First-principles data

1. cubic F6 Os1 Yb1 in #225: r²SCAN E<sub>form</sub> -2.78 eV per atom
2. CsAg2OsBr8 in P-1: r2SCAN+rVV10 E<sub>form</sub> -0.59 eV per atom
3. monoclinic Cr2 Na2 Pa1 S6 in #12: r²SCAN E<sub>form</sub> -1.42 eV per atom
4. Tl2PuSe3 in P21/m: r2SCAN+rVV10 E<sub>form</sub> -1.04 eV per atom
5. monoclinic Ho1 S6 Sb2 Tl3 in #12: r2SCAN+rVV10 E<sub>form</sub> -0.83 eV per atom
6. TlPaCl5 in C2/c: r2SCAN+rVV10 E<sub>form</sub> -1.95 eV per atom
7. rhombohedral Br4 Na6 O1 in #167: r²SCAN E<sub>form</sub> -1.66 eV per atom
8. orthorhombic C<sub>2</sub>H<sub>8</sub>NO<sub>3</sub>P in #19: r2SCAN+rVV10 E<sub>form</sub> -0.82 eV per atom
9. cubic Fe2 W1 in #227: r²SCAN E<sub>form</sub> 0.14 eV per atom
10. tetragonal Mg11 Y1 in #141: r²SCAN E<sub>form</sub> 0.02 eV per atom
11. KLiZrO3 in Cmcm: r²SCAN E<sub>form</sub> -2.81 eV per atom
12. tetragonal As4 Pd3 Sn1 Sr2 in #115: r²SCAN E<sub>form</sub> -0.70 eV per atom